DFT results

Calculations on a Cl atom (bonded to Ge; one of 3 alike) of intact adsorbed GeCl4 on (2×2)-O_hcp/Ru(0001) at θ_O = 0.25 (coverage 0.99 per nm²) with r²SCAN ΔSCF on r²SCAN+rVV10 geometries (remark: its lab check passed, but had no case like this; at best metastable, as a reacted form is lower) yield a binding energy of the Cl 2p3/2 photoemission line (zero at the Fermi level, calibrated using one measured line) of 199.26 eV. Calculations on a Cl atom (in Cl4Mo; bonded to Mo; Cl-Mo 2.25 Å) of the adsorbed product of the step MoCl5 → MoCl4* + Cl* on bare Au(111) (coverage 0.86 per nm²) with RPBE ΔSCF on r²SCAN+rVV10 geometries (remark: its lab check passed, but had no case like this; the real surface's full reconstruction is left out; the product may have lower forms) yield a binding energy of the Cl 2p3/2 photoemission line (zero at the Fermi level, calibrated using one measured line) of 197.77 eV. Calculations on a Cl atom (bonded to Si; Cl-Si 2.20 Å) of intact adsorbed Si2Cl6 on adsorbate-free (100) surface of Si0.5Ge0.5 with p(2×2)-ordered tilted dimers (coverage 0.82 per nm²) with HSE06 ΔSCF on r²SCAN+rVV10 geometries (remark: its lab check passed, but had no case like this; one random arrangement of the alloy; at best metastable, as a reacted form is lower) yield a Cl 2p3/2 BE (vs. E_vac of the adsorbate-free surface, one-point calibration to experiment) of 203.11 eV. With HSE06 ΔSCF on r²SCAN+rVV10 geometries, we obtain for a Cl atom (in Cl5Si2; bonded to Si; one of 5 alike) of the adsorbed product of the step N-H* + Si2Cl6 → N-Si(SiCl3)Cl2* + HCl (SiCl3 = trichlorosilyl) on (101) face of alpha-cristobalite (SiO2) bearing 4.9 NH2 groups per square nanometer (coverage 0.61 per nm²) (remark: its lab check passed, but had no case like this; one of several forms of this termination; the surface is metastable, as it has a lower form; the product may have lower forms) a Cl 2p3/2 BE (vs. E_vac of the adsorbate-free surface, one-point calibration to experiment) of 204.92 eV.